Calculated properties

compound & symmetry & system & functional & remark & result \\
\hline
SrRh4P3 & P4/mmm & - & r2SCAN & - & unit-cell parameter a 3.919 Å; lattice parameter c 8.668 Å \\
post-perovskite magnesium metagermanate & - & Ti-on-Ge substitution (Ti_Ge), 1 in 6 & HSE06 & - & unit-cell parameter a 2.814 Å; length of lattice vector b 9.353 Å; lattice parameter c 6.968 Å; average of the 6 shortest interatomic distances from the doping site 1.950 Å; atomic volume change ΔΩ/Ω0 1.093 % \\
cubic CaSiO3 perovskite & Pm-3m & Ir substituting for Ca, 1 in 7 & r2SCAN & - & unit-cell parameter a 3.579 Å; average of the 12 shortest interatomic distances from the doping site 2.550 Å; atomic volume change ΔΩ/Ω0 0.341 % \\
Cr8Ru & I4/mmm & - & r2SCAN & - & unit-cell parameter a 8.570 Å; lattice parameter c 2.852 Å \\
ZnTe & F-43m & Re substituting for Zn, 1 in 16 & PBEsol & - & unit-cell parameter a 6.064 Å; average of the 4 shortest interatomic distances from the doping site 2.568 Å; atomic volume change ΔΩ/Ω0 -0.092 % \\
LaTaN2O & P2_1/m & C-on-N substitution (C_N) (4-fold site), 1 in 12 & HSE06 & - & unit-cell parameter a 5.878 Å; length of lattice vector b 3.925 Å; lattice parameter c 8.130 Å; average distance from the impurity site to its closest neighbour 2.046 Å; atomic volume change ΔΩ/Ω0 0.389 % \\
potassium octahydrotriborate & Cmcm & Ga-on-B substitution (Ga_B) (4-fold site), 1 in 12 & r2SCAN & doubtful & unit-cell parameter a 7.508 Å; average of the 2 shortest interatomic distances from the doping site 1.541 Å \\
C40 chromium disilicide & P6_222 & Ta-on-Cr substitution (Ta_Cr), 1 in 9 & r2SCAN & - & unit-cell parameter a 4.427 Å; lattice parameter c 6.339 Å; average of the 10 shortest interatomic distances from the doping site 2.574 Å; atomic volume change ΔΩ/Ω0 3.166 % \\